Calculated properties

| Crystal | Symmetry | Case | Functional | Remark | Result |
|---|---|---|---|---|---|
| Rb2P2MnS6 | P21/c | (010) surface, 12.2 Å film | r2SCAN | - | electron affinity (EA) 2.3 eV |
| Ti2VC | P6_3/mmc, no. 194 | neutral carbon vacancy defect, periodic cell with 32 atoms | LDA | doubtful: the cells may differ in a second way, such as a distortion that only some of them made, so their differences needn't come from the stated change | D(E) averaged from about 0.4 eV below to about 0.4 eV above EF 1.078 states/eV per atom |